DFT results

crystal, system, method, remark, A_iso(⁶⁹Ga) [MHz], ⁶⁹Ga anisotropic hyperfine parameter b (A∥ = a + 2b) [MHz]
beta-Ga2O3, "pair made of an Al atom occupying a Ga lattice site and a Ca atom occupying a Ga lattice site, charge +1, spin 1, on the Ga site with 6 O at a mean 2.00 Å and the Ga site with 6 O at a mean 2.00 Å, about C1 symmetry, nucleus: Ga with 6 O at 1.93 to 2.07 Å, 2.07 Å from the atom with the most spin", HSE, the isotropic part lacks core polarization, -21.9, -0.29
GaN, "interstitial Pt, charge +3, spin 1/2, about C1 symmetry, nucleus: Ga with 4 N at 1.82 to 2.09 Å and 1 Pt at 2.40 Å, 2.4 Å from the atom with the most spin", PBEsol on HSE06 geometries, this charge is never the stable one; the isotropic part lacks core polarization, -21.6, 1.18
GaAs, "pair made of a S atom occupying an As lattice site and a Ga vacancy, charge -1, spin 1/2, about Cs symmetry, nucleus: Ga with 4 As at 2.46 to 2.50 Å, 2.47 Å from the atom with the most spin, mean of 2 alike", PBEsol on HSE06 geometries, the isotropic part lacks core polarization, 38.2, 8.35
GaP, "pair made of an O atom occupying a P lattice site and a Zn atom occupying a Ga lattice site, charge -1, spin 1/2, about Cs symmetry, nucleus: Ga with 4 P at 2.36 to 2.37 Å, 3.94 Å from the atom with the most spin", r2SCAN on HSE06 geometries, this charge is never the stable one; the isotropic part lacks core polarization; in a test radical the isotropic part was over 25% off the all-electron value, 111, 5.23